Within r2SCAN with spin–orbit coupling, Li2BaSrAsP (P3m1) is found to have a valence-band spin-orbit splitting Δ_SO of 0.19 eV, a SOC-induced valence-band spin splitting of 0.00 meV and a conduction band spin-splitting energy of 0.00 meV. Within r2SCAN with spin–orbit coupling, β-copper(I) tetraiodomercurate(II) is found to have a valence-band spin-orbit splitting Δ_SO of 0.43 eV, a SOC-induced valence-band spin splitting of 3 meV, a conduction band spin-splitting energy of 6 meV and a spin-splitting coefficient α for conduction electrons of 0.27 eV Å.